monoclinic Sc3Y2LaO9 (space group Cm, #8)
functional: GW (G₀W₀@HSE06)
computed min. direct gap: 5.663 eV

orthorhombic Mg2SbAs3 (space group Cmc21, #36), at p = 1.5 GPa
functional: GGA-PBEsol
volume: 26.7 Å³/atom

monoclinic bismuth tribromide (space group P21/c, #14)
functional: r2SCAN+D3(BJ)
mh* (harmonic average over directions): 2.751 m_0

tetragonal Ni5MgBaP2 (space group P4/mmm, #123)
functional: optPBE-vdW
computed band gap: 0.00 eV

orthorhombic Sn3Cd4S7 (space group Imm2, #44)
functional: PET-OMAD-S (machine-learned potential)
K0: 68 GPa

hcp magnesium metal (space group P63/mmc, #194), (0001) in-plane biaxial strain of +3%, no out-of-plane cell relaxation
functional: EAM (force field)
strain-induced change in total energy: 12.63 meV atom⁻¹
average in-plane normal stress (+ tensile, − compressive): 2.854 GPa

tetragonal pentaerythritol (C5H12O4), at p = 4 GPa
functional: HSE06+D3
volumetric strain: -11.34 %

trigonal Al2Ga2NSb3 (space group P3m1, #156)
functional: GGA-PBEsol
density of states within about 0.2 eV of the Fermi energy: 0.149 states/eV per atom

monoclinic TiZrN2 (space group C2, #5)
functional: GGA-PBEsol
density of states within about 0.4 eV of the Fermi energy: 0.398 states/eV per atom

ZrV2Te4 (space group C2/m)
functional: AM05
total magnetic moment per atom: 0.00 Bohr magnetons per atom

orthorhombic oxygen (space group Cmme, #67)
functional: r2SCAN+D3(BJ)
computed band gap: 1.06 eV

triclinic C22H12Se4 (space group P-1, #2)
functional: r2SCAN+D3(BJ)
remark: doubtful
mh* (harmonic average over directions): 2.341 m_0